DFT results

Calculations on the Hf_Cd defect in wurtzite CdS with r2SCAN+rVV10 yield a Bader charge of the Hf atom in charge state +2 of 2.20 e.

Calculations on a top Hf atom (originally bonded to 4 O and 3 Cl) carrying 4 HCOO (the surface has 4 Cl fewer) on Cl-terminated m-HfO2(-111) (9.2 Cl nm⁻²) (simulation cell with a 1.31 nm² cross-section parallel to the surface) with r2SCAN+rVV10 (remark: includes the strain of a crowded layer) yield an atomic charge of Hf from Bader analysis of 2.71 e, a total Bader charge on the ligands of -2.89 e, a Δz(Hf), outward positive of 2.51 angstrom, a shortest bond length between the Hf atom and the surface of 2.04 angstrom and a number of unbroken bonds between the Hf atom and the surface of 1.

Calculations on the Hf_Ta defect in ferroelectric LiTaO3 with DFT (r2SCAN) yield a Bader charge of the Hf atom in charge state +3 of 2.68 e and a Bader charge of the Hf atom in charge state -1 of 2.72 e.

Calculations on a top Hf atom (originally bonded to already come out onto the surface, 6.3 Å from its site, and has 6 F) carrying 2 OCH3 (the surface has 2 F fewer) on m-HfO2(-111) fluorinated to 18.3 F per nm² (after surface restructuring, in a cell of 1.31 nm²) with r2SCAN+rVV10 (remark: includes a rearrangement of the surface; the surface has many rebuilt forms, and lower ones may exist; the surface is metastable, as it has a lower form) yield an atomic charge of Hf from Bader analysis of 2.81 e, a total Bader charge on the ligands of -1.24 e, a Δz(Hf), outward positive of -1.27 angstrom, a shortest bond length between the Hf atom and the surface of 2.10 angstrom and a number of unbroken bonds between the Hf atom and the surface of 2.

Calculations on a top Hf atom (originally bonded to 6 F) on glassy HfOF2 (simulation cell with a 1.39 nm² cross-section parallel to the surface) with r2SCAN+rVV10 (remark: one site of one small amorphous model) yield an atomic charge of Hf from Bader analysis of 2.90 e and a shortest bond length between the Hf atom and the surface of 2.01 angstrom.

Calculations on Hf adatom on a freestanding 1T-phase SnS2 monolayer with hybrid DFT (HSE06) (remark: the same atoms are lower as another defect; such sites, shapes and spins missed their lab check) yield a net Bader charge of Hf in the -2 charge state of 1.90 e.

With r2SCAN+rVV10, we obtain for the added Hf atom (originally bonded to 6 F) carrying 1 hfac (the surface has 1 F fewer) on HfF4(100) with a single extra HfF4 formula unit (simulation cell with a 1.52 nm² cross-section parallel to the surface) an atomic charge of Hf from Bader analysis of 2.87 e, a total Bader charge on the ligands of -0.61 e, a Δz(Hf), outward positive of 0.38 angstrom, a shortest bond length between the Hf atom and the surface of 2.05 angstrom and a number of unbroken bonds between the Hf atom and the surface of 3.

Calculations on Hf on B's site in cubic BAs (F-43m) with DFT (r2SCAN) (remark: this charge state isn't settled) yield a Bader charge of the Hf atom in charge state +1 of 1.65 e and a Bader charge of the Hf atom in charge state -1 of 1.47 e.

With DFT (r2SCAN), we obtain for the Hf_Cu defect in cuprite Cu2O a Bader charge of the Hf atom in charge state +3 of 2.44 e and a Bader charge of the Hf atom in charge state +1 of 2.41 e.

With r2SCAN+rVV10, we obtain for a top Hf atom (originally bonded to 6 F) carrying 3 acac (the surface has 3 F fewer) on glassy HfF4 (simulation cell with a 1.39 nm² cross-section parallel to the surface) (remark: a state may be metastable; crowded by its periodic images; includes a rearrangement of the surface; one site of one small amorphous model) an atomic charge of Hf from Bader analysis of 2.85 e, a total Bader charge on the ligands of -1.80 e, a Δz(Hf), outward positive of 0.59 angstrom, a shortest bond length between the Hf atom and the surface of 2.13 angstrom and a number of unbroken bonds between the Hf atom and the surface of 3.

Calculations on Hf on Ge's site in alpha-quartz GeO2 (P3121) with DFT (r2SCAN) (remark: this charge state isn't settled) yield a Bader charge of the Hf atom in charge state +3 of 2.68 e and a Bader charge of the Hf atom in charge state 0 of 2.66 e.

With r2SCAN+rVV10, we obtain for Hf on Mo's site in 2H-MoS2 (P63/mmc) a Bader charge of the Hf atom in charge state 0 of 1.95 e, a Bader charge of the Hf atom in charge state -1 of 1.93 e and a Bader charge of the Hf atom in charge state -2 of 1.90 e.

With r2SCAN+rVV10, we obtain for the Hf_Mo defect in 2H-MoTe2 (#194) a Bader charge of the Hf atom in charge state -1 of 1.62 e and a Bader charge of the Hf atom in charge state -2 of 1.59 e.

With DFT (r2SCAN), we obtain for the Hf_B defect in Al7 B1 N8 (#8) (alloy with an ordered atomic arrangement) a Bader charge of the Hf atom in charge state +1 of 2.37 e.

Calculations on Hf on In's site in ZnInGaO4 (R3m) with DFT (r2SCAN) yield a Bader charge of the Hf atom in charge state +1 of 2.75 e.

With DFT (r2SCAN), we obtain for the Hf_Ga defect in gallium nitride (GaN) a Bader charge of the Hf atom in charge state +1 of 2.35 e.